We ran r²SCAN+rVV10 on LiSi2P3 (Cc, monoclinic) and found that its bulk modulus B is 74 GPa.
We ran HSE06 on GeMoO4 (C2/m, monoclinic) (temperature: 300) and found that its HSE06-BTE ratio of four-phonon to total scattering for heat-conducting modes at T = 300 K is 2.2 % and its Λ50 at 300 K (phonon BTE, HSE06) is 53.3 nm.
We ran r²SCAN+U on perovskite HoVO3 (remark: without scattering by spins) and found that its lattice thermal conductivity along the a axis at 300 K from the Boltzmann transport equation with r2SCAN+U is 7.20 W/m·K, its r2SCAN+U phonon thermal conductivity in the b direction at 300 K from the Boltzmann transport equation is 6.19 W/m·K, its c-axis lattice thermal conductivity at 300 K from the Boltzmann transport equation with r2SCAN+U is 6.37 W/m·K, its maximum directional κL at 300 K from the r2SCAN+U phonon Boltzmann transport equation is 7.20 W/m·K and its average κL at 300 K without isotope scattering (r2SCAN+U, phonon BTE) is 6.60 W/m·K.
When Hg2PbGeP4 (I-4, tetragonal) (temperature: 300) is calculated with Boltzmann equation in PET-MAD, on a structure that the potential relaxed and DFT didn't, the average κL at 300 K (MLIP, BTE) is 2.80 W/m·K, the BTE-calculated κ_latt in the direction of easiest heat flow at 300 K (ML interatomic potential) is 2.92 W/m·K, the lattice contribution to the thermal conductivity at 300 K, minimized over direction (Boltzmann equation, ML interatomic potential) is 2.56 W/m·K, the MLIP-based Boltzmann-transport lattice thermal conductivity anisotropy (highest/lowest direction) at 300 K is 1.14, the directionally averaged lattice thermal conductivity κL of the isotopically pure crystal at 300 K from the phonon BTE with an ML potential is 2.82 W/m·K and the mean relative phonon linewidth at 300 K (BTE, machine-learning potential) is 1.28 %.
We ran r²SCANh on Bi2MoO6 (Pca21) and found that its static relative permittivity is 40.
We ran r²SCAN on ThTiO4 (I41/a) (temperature: 300) and found that its c-axis lattice thermal conductivity at 300 K from the Boltzmann transport equation with r2SCAN is 5.42 W/m·K.
When SbTeSe4 (P2/m, monoclinic) is calculated with r²SCAN+rVV10, the ρ is 5.79 g/cc, the atomization energy per atom is 2.77 eV per atom and the total density of states (TDOS) at EF is 0.38 per eV per atom.
When Zn2Ge2AsP3 (C2) (temperature: 300, bands: hse06, doping: 19) is calculated with r²SCAN's bands fitted to HSE06's (with spin-orbit coupling), the HSE06+SOC band gap of the bands used (negative for band overlap) is 1.76 eV.